Computed values

When monoclinic In2AlGaO6 (indium aluminum gallium oxide) (Cm, monoclinic) is calculated with SevenNet-l3i5 (machine-learned potential), the energy of formation is -1.99 eV per atom.
We ran SevenNet-0 (machine-learned potential) on tetragonal Na-Y-Bi compound NaYBi (I4/mmm, tetragonal) and found that its energy of formation is -0.49 eV per atom.
When Mo2Pt2SSe4Te3 (Pm) is calculated with MACE-MPA-0 (machine-learned potential) (remark: doubtful: it includes the strain energy of another functional's geometry), the energy of formation is -0.27 eV per atom.
We ran DFT (PBE) on orthorhombic WTiO4 (tungsten titanium oxide) (Cmmm, orthorhombic) and found that its energy of formation is -2.39 eV per atom.
We ran r²SCAN+D3(BJ)-ATM on rhombohedral Nb3WS4Te4 (R3m, rhombohedral) (remark: doubtful: it includes the strain energy of another functional's geometry) and found that its energy of formation is -0.77 eV per atom.
We ran r2SCAN meta-GGA on monoclinic Mg6S2Se3Te (Pm, monoclinic) and found that its energy of formation is -1.44 eV per atom.
We ran MACE-MPA-0 (machine-learned potential) on trigonal Ni-Ag-In compound NiAgIn3 (P3m1, trigonal) and found that its energy of formation is -0.05 eV per atom.
When Na2TaNbS6 (R3) is calculated with DFT-LDA (remark: doubtful: it includes the strain energy of another functional's geometry), the energy of formation is -1.10 eV per atom.